{"compound": "YZr2Rh2", "space_group": "I4/mmm", "method": "DFT-r2SCAN", "bulk modulus K [GPa]": 120}
{"compound": "tetragonal SrThP2S8", "space_group": "#135", "method": "DFT-HSE06", "calculated Eg (direct) [eV]": 3.37, "calculated band gap including spin-orbit coupling [eV]": 3.35, "calculated smallest same-k valence-to-conduction gap with SOC [eV]": 3.35}
{"compound": "orthorhombic LaCuAl2", "space_group": "#63", "method": "DFT-r2SCAN", "NN Cu–Al separation [Å]": 2.45, "NN La–Cu separation [Å]": 3.29}
{"compound": "orthorhombic BaRu3Ge6", "space_group": "#63", "method": "DFT-r2SCAN", "mean atoms-in-molecules (AIM) basin volume for Ba [Å³]": 27.1, "mean atoms-in-molecules (AIM) basin volume for Ru [Å³]": 17.4, "mean atoms-in-molecules (AIM) basin volume for Ge [Å³]": 19.8}
{"compound": "hexagonal Ca3ZnGa3Ge2", "space_group": "#189", "method": "DFT-r2SCAN", "main component Vzz of the EFG tensor at Ca [×10²¹ V/m²]": 1.46, "quadrupole asymmetry parameter for calcium": 0.69, "Ca quadrupolar coupling magnitude [MHz]": 1.44, "highest ν_NQR(Ca) [MHz]": 0.293, "main component Vzz of the EFG tensor at Zn [×10²¹ V/m²]": -0.62, "quadrupole asymmetry parameter for zinc": 0.00}
{"compound": "monoclinic C5H11NO5", "space_group": "#9", "method": "r2SCAN+SOC", "energy separation of the spin-split valence bands [meV]": 0.00, "conduction-electron spin splitting [meV]": 1}
{"compound": "monoclinic Zr3Ni2Pt2As4", "space_group": "#6", "method": "DFT-r2SCAN", "4s orbital population per As atom (occupied states)": 1.6, "DOS-weighted average of E − EF over occupied As 4s states [eV]": -12.29, "4p orbital population per As atom (occupied states)": 3.7, "DOS-weighted average of E − EF over occupied As 4p states [eV]": -4.49}
{"compound": "tetragonal CsKTe", "space_group": "#129", "method": "r2SCAN+rVV10", "VB1–VB2 splitting [eV]": 0.00}